First-principles data

rev-vdW-DF2 run on tetragonal Ge2 La1 Pd1 Si1 (I4mm) finished: lowest zone-center optical phonon frequency (negative if imaginary) = 89.66 cm^-1
r²SCAN run on orthorhombic Cr1 Ge2 (Pnma) finished: lowest zone-center optical phonon frequency (negative if imaginary) = 114.7 cm^-1
PET-MAD-S 1.6 (machine-learned potential) run on Au4Cu (I4/mmm) finished: lowest zone-center optical phonon frequency (negative if imaginary) = 47.74 cm^-1
GGA-PBEsol run on LaCoNiP2 (I-4m2) finished: lowest zone-center optical phonon frequency (negative if imaginary) = 122.7 cm^-1
PET-OMAD-S (machine-learned potential) run on tetragonal Cu1 Ga2 Te4 (I-42m) finished: lowest zone-center optical phonon frequency (negative if imaginary) = 59.80 cm^-1
GGA-PBEsol run on monoclinic Ba1 Nb2 O6 (C2/m) finished: lowest zone-center optical phonon frequency (negative if imaginary) = 84.36 cm^-1
SevenNet-l3i5 (machine-learned potential) run on monoclinic Hf3 Ni2 Si4 (C2/m) finished: lowest zone-center optical phonon frequency (negative if imaginary) = 69.33 cm^-1
PET-MAD-S 1.6+D3(BJ) (machine-learned potential) run on orthorhombic As1 Li1 Rb2 (Cmcm) finished: lowest zone-center optical phonon frequency (negative if imaginary) = 47.55 cm^-1